## rhombohedral Sc2Se3 (scandium(III) selenide) in R-3m
SevenNet-0+D3(BJ) (machine-learned potential) results
E_form: -1.73 eV/atom

## C14 Be2W in P63/mmc, neutral antisite Be on the W sublattice (Be_W), supercell size: 36 atoms, chemical potential limit: W-rich
DFT-PBEsol results
defect formation enthalpy ΔHf: 2.70 eV